Calculated properties

Compound; System; Theory; Remark; net atomic charge on the attacked Hf (Bader) [e]; net Bader charge on the departing O [e]; Bader charge q of the O from the incoming molecule [e]; Bader charge q(H) of the transferred atom [e]
a-HfO2; reaction Hf-O + H2O → Hf-OH + H-O of one molecule with one Hf-O bond, at one 2.08 Å bond picked for a low transition state, with the attacked Hf bonded to 6 O, and the leaving O to 3 Hf at angles of 106° and 147° to the bond, in the product; r²SCAN+rVV10; "a learned potential made the glass; other bonds change too; the attacked bond doesn't fully break"; 2.67; -1.33; -1.31; 0.63
a-Hf2Si2O5N2; reaction Hf-O + H2O → Hf-OH + H-O of one molecule with one Hf-O bond, at one 2.21 Å bond picked for a low transition state, with the attacked Hf bonded to 6 O, and the leaving O to 3 Hf at angles of 99° and 137° to the bond, in the product; r²SCAN+rVV10; "a learned potential made the glass; other bonds change too; the attacked bond doesn't fully break"; 2.65; -1.32; -1.34; 0.63